First-principles data

Within harmonic transition-state theory on optB88-vdW//rev-vdW-DF2, the surface step CHCHCCHCHC* + O* → CCHCHCCHC* + OH* on the (10-11) face of ruthenium (remark: the same calculation in rev-vdW-DF2 missed its lab check on barriers) is found to have a base-10 logarithm of the per-site forward rate constant in s⁻¹ at 200 °C and unit coverages of -1.6, a base-10 logarithm of the per-site forward rate constant in s⁻¹ at 300 °C and unit coverages of 0.9, a base-10 logarithm of the per-site forward rate constant in s⁻¹ at 400 °C and unit coverages of 2.8 and a base-10 logarithm of the per-site reverse rate constant in s⁻¹ at 300 °C and unit coverages of 1.6.
the reaction RhCp(CO)2* + O* → Rh(cyclo[CCHCHCHCH])(CO)2* + OH* on Rh(111) precovered with 10.2 O per nm² (1.57 nm² cell) was studied in harmonic transition-state theory on r²SCAN+rVV10//rev-vdW-DF2 (remark: the same calculation in rev-vdW-DF2 missed its lab check on clean surfaces' barriers; the slab's lower magnetic state isn't used; may be too fast, as any rise to the separated fragments isn't counted), where its base-10 logarithm of the per-site forward rate constant in s⁻¹ at 200 °C and unit coverages equals -5.3, its base-10 logarithm of the per-site forward rate constant in s⁻¹ at 300 °C and unit coverages equals -2.1 and its base-10 logarithm of the per-site forward rate constant in s⁻¹ at 400 °C and unit coverages equals 0.1.
the reaction MoCpN* → MoN* + (Cp)* on Mo(111) was studied in harmonic transition-state theory on rev-vdW-DF2 (remark: this method missed its lab check on barriers; DFT didn't follow the whole path), where its decadic logarithm of the forward rate coefficient in s⁻¹ at 200 °C equals 2.9, its decadic logarithm of the forward rate coefficient in s⁻¹ at 300 °C equals 4.6, its decadic logarithm of the forward rate coefficient in s⁻¹ at 400 °C equals 5.9 and its base-10 logarithm of the per-site reverse rate constant in s⁻¹ at 300 °C and unit coverages equals 8.3.
Within harmonic transition-state theory on r²SCAN+rVV10//rev-vdW-DF2, the loss of one H atom from adsorbed CH2CHCCH2 to the Ir(111) surface, leaving CH2CCHCH* and H* (remark: the same calculation in rev-vdW-DF2 missed its lab check on barriers) is found to have a decadic logarithm of the forward rate coefficient in s⁻¹ at 200 °C of 7.8, a decadic logarithm of the forward rate coefficient in s⁻¹ at 300 °C of 8.7, a decadic logarithm of the forward rate coefficient in s⁻¹ at 400 °C of 9.3 and a base-10 logarithm of the per-site reverse rate constant in s⁻¹ at 300 °C and unit coverages of 6.7.
the reaction ScCp2Cl* + Al(CH3)3* → ScCp2* + Al(CH3)3Cl* on Al/Sc-terminated Al3Sc(111) was studied in harmonic transition-state theory on RPBE//rev-vdW-DF2 (remark: a lower path, on which other bonds change too, may exist; only an estimate, as no saddle converged), where its base-10 logarithm of the per-site forward rate constant in s⁻¹ at 200 °C and unit coverages equals 5.2, its base-10 logarithm of the per-site forward rate constant in s⁻¹ at 300 °C and unit coverages equals 6.6 and its base-10 logarithm of the per-site forward rate constant in s⁻¹ at 400 °C and unit coverages equals 7.5.
the surface step WO(CH3)F3* + H* → WOF3* + CH4* on the (110) face of tungsten was studied in harmonic transition-state theory on rev-vdW-DF2 (remark: this method missed its lab check on barriers), where its base-10 logarithm of the per-site forward rate constant in s⁻¹ at 200 °C and unit coverages equals 0.5, its base-10 logarithm of the per-site forward rate constant in s⁻¹ at 300 °C and unit coverages equals 2.9, its base-10 logarithm of the per-site forward rate constant in s⁻¹ at 400 °C and unit coverages equals 4.5 and its base-10 logarithm of the per-site reverse rate constant in s⁻¹ at 300 °C and unit coverages equals -1.9.
Within harmonic transition-state theory on r²SCAN+rVV10//rev-vdW-DF2, C2H2* → 2 CH* on Al-terminated Al3Ti(110) (remark: the same calculation in rev-vdW-DF2 missed its lab check on barriers) is found to have a decadic logarithm of the forward rate coefficient in s⁻¹ at 200 °C of 5.1, a decadic logarithm of the forward rate coefficient in s⁻¹ at 300 °C of 6.5, a decadic logarithm of the forward rate coefficient in s⁻¹ at 400 °C of 7.6, a base-10 logarithm of the per-site reverse rate constant in s⁻¹ at 300 °C and unit coverages of 7.0 and a log10 of the reaction probability per gas-surface collision at 300 °C of 0.0.
Within harmonic transition-state theory on optB88-vdW//rev-vdW-DF2, the reaction cyclo[CH(SiH2)CHCHCHCH]* → (Cp)* + SiH2* on Ni/Si-terminated NiSi(111) (remark: the same calculation in rev-vdW-DF2 missed its lab check on barriers; further bonds break past the saddle) is found to have a decadic logarithm of the forward rate coefficient in s⁻¹ at 200 °C of 9.6, a decadic logarithm of the forward rate coefficient in s⁻¹ at 300 °C of 10.3, a decadic logarithm of the forward rate coefficient in s⁻¹ at 400 °C of 10.8 and a base-10 logarithm of the per-site reverse rate constant in s⁻¹ at 300 °C and unit coverages of 6.4.
the reaction Si2H6* + Cl* → SiH3SiH2* + HCl* on Si-terminated C54-TiSi2(111) was studied in harmonic transition-state theory on optB88-vdW//rev-vdW-DF2 (remark: the same calculation in rev-vdW-DF2 missed its lab check on barriers; only an estimate, as no saddle converged), where its base-10 logarithm of the per-site forward rate constant in s⁻¹ at 200 °C and unit coverages equals 2.1, its base-10 logarithm of the per-site forward rate constant in s⁻¹ at 300 °C and unit coverages equals 4.0, its base-10 logarithm of the per-site forward rate constant in s⁻¹ at 400 °C and unit coverages equals 5.3 and its base-10 logarithm of the per-site reverse rate constant in s⁻¹ at 300 °C and unit coverages equals 9.1.
Within harmonic transition-state theory on rev-vdW-DF2, the dissociation of CNH2* into NH2* and C* on Mo/N-terminated β-Mo2N(001) (remark: this method missed its lab check on barriers) is found to have a decadic logarithm of the forward rate coefficient in s⁻¹ at 200 °C of 7.8, a decadic logarithm of the forward rate coefficient in s⁻¹ at 300 °C of 8.8, a decadic logarithm of the forward rate coefficient in s⁻¹ at 400 °C of 9.5 and a base-10 logarithm of the per-site reverse rate constant in s⁻¹ at 300 °C and unit coverages of 0.5.
the reaction RhCl3* → RhCl2* + Cl* on Al/Rh-terminated RhAl(110) was studied in harmonic transition-state theory on RPBE//rev-vdW-DF2 (remark: it probably has a faster way to split), where its decadic logarithm of the forward rate coefficient in s⁻¹ at 200 °C equals 12.1, its decadic logarithm of the forward rate coefficient in s⁻¹ at 300 °C equals 12.2, its decadic logarithm of the forward rate coefficient in s⁻¹ at 400 °C equals 12.2, its base-10 logarithm of the per-site reverse rate constant in s⁻¹ at 300 °C and unit coverages equals 4.0 and its log10 of the reaction probability per gas-surface collision at 300 °C equals 0.0.
Within harmonic transition-state theory on rev-vdW-DF2, the surface step SiFCH3(ads) → SiCH3(ads) + F(ads) on CsCl-structured RuSi(110) with mixed Ru/Si termination (remark: this method missed its lab check on barriers; no saddle, and the path may rise further) is found to have a decadic logarithm of the forward rate coefficient in s⁻¹ at 200 °C of 5.8, a decadic logarithm of the forward rate coefficient in s⁻¹ at 300 °C of 7.1, a decadic logarithm of the forward rate coefficient in s⁻¹ at 400 °C of 7.9 and a base-10 logarithm of the per-site reverse rate constant in s⁻¹ at 300 °C and unit coverages of 12.5.
the reaction NiCl2* + SiCl3* → NiCl* + SiCl4* on Ni-terminated δ-Ni2Si(100) (axes b < a < c) was studied in harmonic transition-state theory on r²SCAN+rVV10//rev-vdW-DF2 (remark: the same calculation in rev-vdW-DF2 missed its lab check on barriers; further bonds break past the saddle), where its base-10 logarithm of the per-site forward rate constant in s⁻¹ at 200 °C and unit coverages equals -1.9, its base-10 logarithm of the per-site forward rate constant in s⁻¹ at 300 °C and unit coverages equals 0.7, its base-10 logarithm of the per-site forward rate constant in s⁻¹ at 400 °C and unit coverages equals 2.5 and its base-10 logarithm of the per-site reverse rate constant in s⁻¹ at 300 °C and unit coverages equals 9.2.
Within harmonic transition-state theory on rev-vdW-DF2, the reaction AlH(CH3)2* → AlH(CH3)* + CH3* on Al-terminated Al3Ta(110) (remark: this method missed its lab check on barriers) is found to have a decadic logarithm of the forward rate coefficient in s⁻¹ at 200 °C of 8.1, a decadic logarithm of the forward rate coefficient in s⁻¹ at 300 °C of 9.0, a decadic logarithm of the forward rate coefficient in s⁻¹ at 400 °C of 9.6, a base-10 logarithm of the per-site reverse rate constant in s⁻¹ at 300 °C and unit coverages of 9.9 and a log10 of the reaction probability per gas-surface collision at 300 °C of 0.0.
Within harmonic transition-state theory on rev-vdW-DF2, bond scission in Ta(NH3)I4* to give TaI4* and NH3* on the N-terminated ε-TaN(10-11) slab (remark: this method missed its lab check on barriers) is found to have a decadic logarithm of the forward rate coefficient in s⁻¹ at 200 °C of 8.4, a decadic logarithm of the forward rate coefficient in s⁻¹ at 300 °C of 9.4, a decadic logarithm of the forward rate coefficient in s⁻¹ at 400 °C of 10.1 and a base-10 logarithm of the per-site reverse rate constant in s⁻¹ at 300 °C and unit coverages of 3.5.
the reaction Pt(MeCp)(CH3)2* → Pt(MeCp)(CH3)* + CH3* on Pt(111) was studied in harmonic transition-state theory on rev-vdW-DF2 (remark: this method missed its lab check on barriers), where its decadic logarithm of the forward rate coefficient in s⁻¹ at 200 °C equals 5.8, its decadic logarithm of the forward rate coefficient in s⁻¹ at 300 °C equals 7.1, its decadic logarithm of the forward rate coefficient in s⁻¹ at 400 °C equals 8.0 and its base-10 logarithm of the per-site reverse rate constant in s⁻¹ at 300 °C and unit coverages equals 3.5.